DFT results

With r2SCAN, we obtain for an O atom (bonded to 2 In, 1 Ga and 1 Zn; 3.75 Å from the defect) at an O vacancy (charge +2; the missing O was bonded to 2 Ga and 2 Zn; nearest metals Zn at 1.8 Å, Zn at 2.5 Å, Ga at 2.5 Å, Ga at 2.6 Å and Zn at 3.5 Å) in amorphous InGaZnO4 with a low mass density of 5.24 g cm⁻³ (remark: not checked against measurements; a learned potential made the glass; includes a lasting rearrangement of the glass; without the cell's charged background, about 0.2 eV higher per unit of positive charge; with the core hole its sign may differ) an O 1s binding energy shift in the initial-state approximation, relative to the O mean in the pristine film of 0.60 eV and an initial-state O 1s core-level shift (CLS) from the same atom's binding energy in the pristine structure of -0.19 eV.